| Compound | Space group | Case | expt. | Theory | Remark | Result |
|---|---|---|---|---|---|---|
| ordered Sn₀.₂Si₀.₈C | R3m | - | - | PBE0 | doubtful: the step to a band edge, which was taken from another method's bands, may not hold here | calculated widest gap near the Fermi level 1.899 eV; calculated gap between filled and empty levels 1.899 eV |
| HfZr₂N₃ | P2/m | Va_Zr× center (site 2 of 3), 24-atom simulation cell, with respect to the elemental phases | - | DFT (PBE) | - | defect formation energy 2.4 eV |
| Na2CuF4 | P21/c | (010) surface, 9.2 Å film | - | DFT (PBEsol) | - | largest spin moment on one atom 0.692 μB |
| HfNbC₂ | R-3m | Va_Nb× center, 28-atom supercell | - | r2SCAN meta-GGA | - | mean outward shift of the defect site's first shell of neighbours 0.099 Å; largest shift of a host atom 0.112 Å |
| ZrGeTe | P4/nmm | Hf_Zr center, dopant: Hf, 25% | - | DFT (PBEsol) | - | lattice constant a 3.858 Å; lattice constant c 8.445 Å; mean distance from the doped site to its 9 nearest neighbours 2.919 Å; change in volume per atom -0.557 % |
| HgZnSSe | R3m | neutral Zn vacancy (next to 4 S), 48-atom cell | - | r2SCAN meta-GGA | doubtful: the moment doesn't fit the electron count, so bands are partly filled on this k-mesh | net spin moment of the cell 0.507 μB; largest spin moment on one atom 0.048 μB |
| Sb₂AsClBr₂ | Pmn2₁ | nanosheet, number of layers: 1 | - | HSE06@PBE | doubtful: the cell's symmetry or starting geometry may have kept it from a lower structure | ionization energy 5.0 eV |
| ordered Cd₀.₅Hg₀.₅Te₀.₅Se₀.₅ | R3m | - | - | Stillinger-Weber (force field) | - | volume 31 Å³/atom |
| SiGe₅ | P2₁ | - | - | HSEsol | - | calculated band gap 1.1 eV |
| ordered Zr₀.₅Ti₀.₅O₂ | Pmmm | - | ZrTiO4 (Pbcn): formation enthalpy -2024.1 kJ/mol (298 K) | r2SCAN meta-GGA | doubtful | energy of formation -3.5 eV/atom |
| NiMoP2 | P63/mmc | neutral P-on-Mo antisite, 32-atom cell, from the pure elements | - | PET-MAD-S 1.6 (machine-learned potential) | - | defect formation energy 3.5 eV |
| Cs₃OCl | P6₃/mmc | - | - | PBE+D3 | - | calculated band gap 1.8 eV |